DFT results

DFT-LDA gives the (110) Y3Co2Zn surface (P4/mmm) (9.4-Å-thick slab) a total magnetic moment per atom of 0.00 μB/atom.
DFT (PBEsol) predicts that ZrNb2Mo2 (Cmcm) (remark: without LO-TO splitting) has a top zone-centre optical mode of 240 cm-1.
hybrid DFT (HSE06) gives the (110) SnPtO4 surface (I4_1md) (4.6-Å-thick slab) an E_vac − E_CBM of 5.71 eV.
hybrid DFT (HSE06) gives a neutral Te self-interstitial (Te_i) in HgZnTe2 (C222) (24-atom simulation cell, with respect to the elemental phases) (remark: doubtful: it includes the strain energy of another functional's geometry) a defect formation energy of 2.39 eV.
r2SCAN+rVV10 gives Tl2O (R-3m) a reciprocal of the direction-averaged inverse hole effective mass of 0.229 m_0.
DFT (PBEsol) predicts that a neutral Au-on-Cu antisite defect (AuCu) in BaAu8Cu4 (C2/m) (26-atom simulation cell, with respect to the elemental phases) has a defect formation energy of 0.05 eV.
WC predicts that the (100) Ca2MgS3 surface (Immm) (11.6-Å-thick slab) has an E_vac − E_CBM of 2.51 eV.
DFT (PBEsol) predicts that the (010) RhPd5 surface (Cmmm) (17.4-Å-thick slab) has a γ_surf of 1.87 J m-2.
TM predicts that Zr substituting for Th (ZrTh) in Th2Al2C3 (Pnnm) (1 out of 8) has a near-Fermi-level density of states (DOS, window half-width ≈ 0.4 eV) of 0.164 states/eV per atom.
OFR2 predicts that Tl2ReBr6 (C2/m) (remark: not the ground state) has a maximum atom-resolved spin moment of 2.336 μ_B.
DFT (PBEsol) predicts that a neutral Pd-on-Mn antisite defect (PdMn) in MnPd2Ga (P4/mmm) (supercell of 32 atoms) has a near-Fermi-level density of states (DOS, window half-width ≈ 0.4 eV) of 0.424 states/eV per atom, a spin polarisation near the Fermi level of -55.24 %, a net spin magnetisation per cell of 30.21 μ_B and a maximum atom-resolved spin moment of 3.912 μ_B.
SevenNet-0 (machine-learned potential) gives a neutral F vacancy (site 2 of 3) in Rb4KF5 (Immm) (30-atom cell, from the pure elements) a defect formation energy of 3.70 eV.